Calculated properties

According to rev-vdW-DF2, a 3-layer stack of GaS in AbbA BccB CbbC stacking (sites lettered from the bottom, anions in capitals) (remark: not checked against measurements) has a valence band maximum relative to the vacuum above of -6.006 eV and a conduction band minimum relative to the vacuum above of -4.151 eV.

According to HSE06, As on Si's site next to a vacancy of O in alpha-quartz SiO2 in P3221 (in its lowest form at each charge) (remark: not checked against measurements) has a relaxation volume (charge 0) of -1.8 Å³.

According to HSE06-D3(BJ)//r²SCAN+rVV10, the reaction AlCl3(g) → AlCl2* + Cl* (dissociative adsorption; AlCl2 goes to the Si atom and Cl to the C atom) at an atom of a step's edge and a top atom bonded to it (bare Si and bare C) on 4H-SiC(000-1) with single-bilayer steps and hydrogen passivation everywhere but the reaction site (surface supercell of 2.62 nm²) (remark: r2SCAN+rVV10 missed its lab check on barriers) has an activation barrier (from the adsorbed state) of 3.20 eV, a transition-state energy (relative to the separated reactants) of -0.43 eV and a reverse barrier of 0.94 eV.

At the PBEsol ΔSCF on r²SCAN+rVV10 geometries level, an F atom (in C5HF6O2, which has no bond to the surface; bonded to C; one of 6 alike) of reacted hexafluoroacetylacetone (enol) (split into C5HF6O2 (with no bond to the surface) and H (on N)) on amorphous Si3N4 surface with 4.3 NH2 and 4.3 NH groups per nm² (areal coverage of 0.86 per square nanometer) (remark: its lab check passed, but had no case like this; one small patch, and a learned potential made the glass; the surface is metastable, as it has a lower form; other products may be lower) shows a core-level F 1s binding energy (from the vacuum level of the adsorbate-free surface, calibrated to one measured line) of 692.08 eV.

According to r²SCAN ΔSCF, a hydroxyl's O at an O vacancy holding two H (charge +2) in non-crystalline In–Ga–Zn oxide with [In]:[Ga]:[Zn] = 5:1:3 (remark: a learned potential made the glass; some sites include a lasting rearrangement of the glass) has a scatter (1σ) of the core-level O 1s binding-energy shift (over 4 sites) of 0.32 eV.

According to r2SCAN, an O atom (neighbours Zn at 1.91 Å (which has 4 O), Zn at 1.92 Å (4 O), Zn at 2.01 Å (4 O), Zn at 2.02 Å (5 O); 2.46 Å from the defect) at interstitial H (charge 0; as H on metal; nearest metals Zn at 1.8 Å, In at 2.0 Å, Zn at 3.1 Å, In at 3.1 Å and Zn at 3.1 Å) in non-crystalline In–Ga–Zn oxide with [In]:[Ga]:[Zn] = 4:2:3 (remark: a learned potential made the glass; the structure isn't a minimum in HSE06; this form is never the stable one in HSE06) has a net s spin on the atom (in its PAW sphere) of 0.003 electrons and a net p spin on the atom (in its PAW sphere) of 0.077 electrons.

At the r2SCAN level, indium-doped wurtzite Al0.67Sc0.33N (16.7% of cation sites) (fully relaxed Al24Sc16In8N48 supercell, one special quasi-random structure) (remark: the same calculation in r2SCAN+rVV10 missed its lab check) shows an optical permittivity perpendicular to c of 5.29 and an optical permittivity along c of 5.56.

According to dielectric-dependent range-separated hybrid r²SCAN, Mo-site Ni in free-standing 2H-MoSe2 single layer has a most stable charge with Fermi level in mid gap of 0.00 e, a highest stable charge of 1 e and a lowest stable charge of -2 e.